Computed values

PbFeF6 (R-3) by r2SCAN+U => largest atomic magnetic moment 4.02 μ_B, magnetization 0.39 T, magnitude of the spin polarization at the Fermi level 39 %, FM stabilisation energy against the most favourable competing order 82 meV per magnetic atom
Ba7O2(O2)5 (I4mm) by hybrid DFT (HSE06) => computed minimum vertical gap between the valence and conduction bands 2.33 eV
SrNi3 (R-3m, No. 166) by DFT (PBEsol) => E_f 0.0 eV atom⁻¹
Ag3Co(CN)6 (C2/m, No. 12) by DFT (PBEsol) => mass density 3.44 g/cm³
Si3H2(NH2)NCl6 (P1, No. 1) by r2SCAN+D4 => mass density 1.71 g/cm³, energy relative to competing phases 63 meV/atom
Sc3SnB4 (Pmmm, No. 47) by DFT (PBE) => cell volume per atom 13 A^3/atom
TlCrF3 (I4/mcm, No. 140) by r2SCAN+U => largest atomic magnetic moment 3.09 μ_B, magnetization 0.00 T, FM stabilisation energy against the most favourable competing order -4 meV per magnetic atom
Rh3Zn4 (I4/mmm, No. 139) by DFT (r2SCAN) => mass density 10.13 g/cm³, energy relative to competing phases 41 meV/atom, atomization energy per atom 3.58 eV atom⁻¹, density of states at the Fermi level 0.43 per eV per atom